Compound	Space group	System	Theory	Remark	Result
4H-SiC	P63mc	As on Si's site next to O on C's site, in its lowest form at each charge	r2SCAN	the pair may not be bound; not checked against measurements	lowest principal value of the elastic dipole (positive if it expands the crystal) (charge +3, Fermi level at the valence band top) -1.2 eV; middle principal value of the elastic dipole (positive if it expands the crystal) (charge +3, Fermi level at the valence band top) 5.7 eV; highest principal value of the elastic dipole (positive if it expands the crystal) (charge +3, Fermi level at the valence band top) 5.7 eV
Si	-	N(Si)–C(i) complex, lowest-energy structure taken separately for each charge	HSE06	-	lowest principal value of the elastic dipole (positive if it expands the crystal) (charge -1, Fermi level at the valence band top) -24.8 eV; middle principal value of the elastic dipole (positive if it expands the crystal) (charge -1, Fermi level at the valence band top) -14.1 eV; highest principal value of the elastic dipole (positive if it expands the crystal) (charge -1, Fermi level at the valence band top) -3.5 eV
InGaZnO4	P2/m	Sn(In)–Vac(In) complex, ordered cation sublattice, most stable configuration taken separately for each charge state	HSE06	not checked against measurements	lowest principal value of the elastic dipole (positive if it expands the crystal) (charge -2, Fermi level at the valence band top) -3.5 eV; middle principal value of the elastic dipole (positive if it expands the crystal) (charge -2, Fermi level at the valence band top) -1.1 eV; highest principal value of the elastic dipole (positive if it expands the crystal) (charge -2, Fermi level at the valence band top) 0.0 eV
AlN	-	Ta(Al), lowest-energy structure taken separately for each charge	DD-r²SCAN	not checked against measurements	lowest principal value of the elastic dipole (positive if it expands the crystal) (charge +2, Fermi level at the valence band top) 3.9 eV; middle principal value of the elastic dipole (positive if it expands the crystal) (charge +2, Fermi level at the valence band top) 3.9 eV; highest principal value of the elastic dipole (positive if it expands the crystal) (charge +2, Fermi level at the valence band top) 16.8 eV
GaN	-	Fe(Ga), lowest-energy structure taken separately for each charge	HSE06	not checked against measurements	lowest principal value of the elastic dipole (positive if it expands the crystal) (charge 0) 0.9 eV; middle principal value of the elastic dipole (positive if it expands the crystal) (charge 0) 1.3 eV; highest principal value of the elastic dipole (positive if it expands the crystal) (charge 0) 1.3 eV
monoclinic HfO2	P21/c	Zr(Hf), lowest-energy structure taken separately for each charge	DD-r²SCAN	not checked against measurements	lowest principal value of the elastic dipole (positive if it expands the crystal) (charge 0) 0.6 eV; middle principal value of the elastic dipole (positive if it expands the crystal) (charge 0) 0.9 eV; highest principal value of the elastic dipole (positive if it expands the crystal) (charge 0) 1.1 eV
ZnO	-	N(O)–Vac(O) complex, most stable configuration on the diffusion path	r2SCAN	a rival form or path lies close; not checked against measurements	lowest principal value of the elastic dipole (positive if it expands the crystal) (charge +1, Fermi level at the valence band top) 9.6 eV; middle principal value of the elastic dipole (positive if it expands the crystal) (charge +1, Fermi level at the valence band top) 11.7 eV; highest principal value of the elastic dipole (positive if it expands the crystal) (charge +1, Fermi level at the valence band top) 12.6 eV
cubic BN	-	Ni(B), lowest-energy structure taken separately for each charge	DD-r²SCAN	not checked against measurements	lowest principal value of the elastic dipole (positive if it expands the crystal) (charge +1, Fermi level at the valence band top) 14.9 eV; middle principal value of the elastic dipole (positive if it expands the crystal) (charge +1, Fermi level at the valence band top) 23.6 eV; highest principal value of the elastic dipole (positive if it expands the crystal) (charge +1, Fermi level at the valence band top) 23.6 eV
rutile SnO2	P42/mnm	In(Sn)–H(i) complex, lowest-energy structure taken separately for each charge	HSE06	not checked against measurements	lowest principal value of the elastic dipole (positive if it expands the crystal) (charge 0) 4.9 eV; middle principal value of the elastic dipole (positive if it expands the crystal) (charge 0) 8.1 eV; highest principal value of the elastic dipole (positive if it expands the crystal) (charge 0) 10.9 eV
C54 TiSi2	Fddd	F(i), most stable configuration on the diffusion path	RPBE	a rival form or path lies close; not checked against measurements	lowest principal value of the elastic dipole (positive if it expands the crystal) 10.2 eV; middle principal value of the elastic dipole (positive if it expands the crystal) 11.0 eV; highest principal value of the elastic dipole (positive if it expands the crystal) 18.7 eV
theta-CuAl2	I4/mcm	Mo on Cu's site	r2SCAN	not checked against measurements	lowest principal value of the elastic dipole (positive if it expands the crystal) 6.3 eV; middle principal value of the elastic dipole (positive if it expands the crystal) 7.1 eV; highest principal value of the elastic dipole (positive if it expands the crystal) 7.1 eV
monoclinic ZrO2	-	C(O)–H(i) complex, lowest-energy structure taken separately for each charge	HSE06	not checked against measurements	lowest principal value of the elastic dipole (positive if it expands the crystal) (charge +3, Fermi level at the valence band top) 1.9 eV; middle principal value of the elastic dipole (positive if it expands the crystal) (charge +3, Fermi level at the valence band top) 10.9 eV; highest principal value of the elastic dipole (positive if it expands the crystal) (charge +3, Fermi level at the valence band top) 17.5 eV